Computed values

Crystal  Symmetry  System  Functional  Remark  Net moment [μB/atom]
NpSb  P4/mmm  -  PBEsol+SOC  -  1.97
RbPrSe2  No. 166  at 2 GPa  mBEEF  -  0.50
CrIr3  No. 221  -  HSE06  doubtful  0.34
Ti3Ru4Ni2Al3  No. 164  -  PBEsol  -  0.04
FePtSe  No. 164  -  LDA  -  0.82
CsCl-type CoSi  -  +0.8% uniaxial strain along [001]  rSCAN  -  0.46
CrFe2Ru  No. 139  -  PBEsol+SOC  doubtful  0.31
TiMnFePt  Pmmm  -1.2% uniaxial strain along [001]  PBEsol  -  1.07
GdAgIn  No. 189  -  PBEsol+SOC  -  2.37
Fe4Ge  No. 87  spins parallel  PBEsol  -  1.64
HfFe2O  No. 65  spins parallel  HLE17  -  1.36
Fe2CoPd9  P4/mmm  -  r2SCAN  -  1.02
Mn4Rh4Ir3PtSi4  No. 215  -  PBEsol  -  1.16
Ba3CaIr2O8  P-3m1  -  MS-B86bl  -  0.12
TiZrVTe6  No. 8  -0.8% biaxial strain in the (001) plane  r2SCAN  -  0.20
FeGe2  No. 140  +3% uniaxial strain along [100]  rVV10  -  0.41
C14H24CoN2O15As4  No. 15  -  TASK  -  0.05
V4IrNi3  No. 166  -  PBEsol  -  0.14
Y3CoAlS7  No. 173  -  r2SCAN  -  0.18
LaIrSbO6  No. 149  -4.5% biaxial strain in the (0001) plane, other dimensions held  LDA  -  0.09
LiEuBi  No. 194  -  r2SCAN+SOC  -  2.33
Ca2V2S3O3  No. 42  -  PBEsol  not the ground state  0.19
ScHf2Fe9  No. 166  +3% biaxial strain in the (0001) plane  r2SCAN  -  1.51
Li2NiIn  F-43m  on the lattice of Li2PtIn  WC  -  0.00
CuMn2Se4  Fd-3m  spins tetrahedral  HSE06  -  0.00
MnPtZn2  No. 139  at 3 GPa  PBEsol  -  0.89
RuMnPt3Ni  No. 99  at 2 GPa  PBEsol  -  0.67
MnFe  No. 65  -2.4% biaxial strain in the (010) plane  HSE12s  doubtful: the run may have ended in a false, metastable or unconverged electronic or spin state  2.70
Au3Ag4Co2In3  No. 156  -  PBEsol  -  0.26
ScVO3  No. 62  +1% uniaxial strain along [010], other dimensions held  PBEsol  -  0.40
Co6SiSb  No. 123  -0.75% uniaxial strain along [001]  PBEsol  -  0.19
VSn3S5Se3  No. 8  -  r2SCAN  -  0.08